First-principles data

Formula	Space group	System	Theory	Remark	Result
orthorhombic Hg₃BeSeTe₃	Pmm2, orthorhombic	-	PET-MAD-S 1.6+D3(BJ) (machine-learned potential)	-	energy of formation -0.3 eV/atom
Zn2Cd4SeTe5	P3m1	-	r2SCAN50	-	computed band gap 3.7 eV
tetragonal TaNbAl	I4mm, tetragonal	-	GGA-PBEsol	-	energy of formation -0.1 eV/atom
Pd3PtNi4Ge2Si2	I4mm	-	MACE-MPA-0 (machine-learned potential)	-	volume 13 Å³/atom
stannite Cu₂HgGeS₄	I4̄2m, tetragonal	-	AM05	-	lowest optical phonon at the zone centre (negative if imaginary) 46.35 cm⁻¹
In2S	R-3m	-	PET-MAD-S 1.6 (machine-learned potential)	without LO-TO splitting	top optical phonon 188 cm-1
cubic CoNi₃Si₈	Pm3̄m, cubic	-2.25% uniaxial strain parallel to [110]	HISS	-	density of states within about 0.4 eV of the Fermi level 0.093 states/eV per atom
hexagonal AuCoS₂	P6₃/mmc, hexagonal	-	r²SCAN	-	mean electron mass 0.54 m_e
hexagonal CsNaS	P6̄m2, hexagonal	-	HSE	without LO-TO splitting	top optical phonon 239 cm-1
Mn2InGe	P4/mmm	-	AM05	-	net moment 0.9 μB/atom
rhombohedral ordered Rb₂S₀.₅Te₀.₅	R3̄m, rhombohedral	-	GGA-PBEsol	-	energy of formation -1.0 eV/atom
orthorhombic Sc₃Pt₂Al	Immm, orthorhombic	-1% (001) biaxial strain	r²SCAN	-	lowest optical phonon at the zone centre (negative if imaginary) 61.05 cm⁻¹
3R-silver aluminum oxide	-	uniaxial ε_[11̄00] = -2.25%, ε⊥ = 0	HSE	-	computed smallest direct gap 4.125 eV
orthorhombic HfTi₂N	Cmmm, orthorhombic	-	BLYP	-	density of states within about 0.2 eV of the Fermi level 0.465 states/eV per atom; mean Fermi velocity 3.436 10⁵ m/s
Pb2Sn2ZnTe5	P3m1	-	HSE	-	computed smallest direct gap 1.002 eV; hole mass (harmonic mean over directions) 1.288 m_e
Mg2ZnO3	P-3m1	-	GGA-PBEsol	-	volume 9 Å³/atom
rhombohedral GaBP₂	R3m, rhombohedral	-	GGA-PBEsol	doubtful	mean electronic relative permittivity 10.67; long-wavelength refractive index (mean over directions) 3.267
monoclinic Sc₈S₅O₇	C2, monoclinic	-	MACE-MPA-0 (machine-learned potential)	without LO-TO splitting	top optical phonon 545 cm-1
SrMgScPt2	F222	-	MACE-MPA-0 (machine-learned potential)	-	volume 23 Å³/atom
rhombohedral CsNa₂BiBr₆	R3, rhombohedral	-	PET-MAD-S 1.6 (machine-learned potential)	-	energy of formation -1.6 eV/atom
trigonal Co₂SiGe₂	P3̄m1, trigonal	-	HSE	-	lowest optical phonon at the zone centre (negative if imaginary) 154.1 cm⁻¹
rhombohedral Sc₃Bi₂AgSe₈	R3m, rhombohedral	-	LDA	doubtful: it includes the strain energy of another functional's geometry	energy of formation -1.0 eV/atom
trigonal Y₃PdIn₂	P3̄m1, trigonal	-	OFR2	-	density of states within about 0.2 eV of the Fermi level 0.697 states/eV per atom
hexagonal CaZnSn	P6₃mc, hexagonal	at p = 1.5 GPa	MS2	-	density of states within about 0.2 eV of the Fermi level 0.121 states/eV per atom
CaCo2O6	P-31m	on the lattice of CaIr2O6	LDA	-	net moment 0.4 μB/atom
hexagonal Zn₂InN	P6₃/mmc, hexagonal	-	rMS-RPBEl	-	volume 16 Å³/atom
hexagonal LiSr₂AgP₂	P6̄m2, hexagonal	-	PBEsol on HSE06 bands with spin–orbit coupling	-	electron mobility at 300 K (mean over directions) 60.52 cm²/(V s); electron mobility at 300 K (in the basal plane) 79.30 cm²/(V s); electron mobility at 300 K (along c) 22.95 cm²/(V s); hole mobility at 300 K (mean over directions) 150.5 cm²/(V s); hole mobility at 300 K (in the basal plane) 204.7 cm²/(V s); hole mobility at 300 K (along c) 42.06 cm²/(V s)
triclinic AlSb₃Nb₄O₁₆	P1, triclinic	-	r²SCAN	-	static permittivity 25
SrO4Cl2	Ccce	-	HSE06+D3	-	computed smallest direct gap 4.451 eV
hexagonal PdCu	P6̄m2, hexagonal	-	PBEsol+SOC	-	density of states within about 0.2 eV of the Fermi level 0.493 states/eV per atom
trigonal MgYAlPb₂	P3m1, trigonal	-	LDA	without LO-TO splitting	top optical phonon 240 cm-1
rhombohedral cesium hexafluoroaurate(V)	R3̄m, rhombohedral	-1% (0001) biaxial strain	PBE0-1/3+SOC	-	lowest optical phonon at the zone centre (negative if imaginary) -27.48 cm⁻¹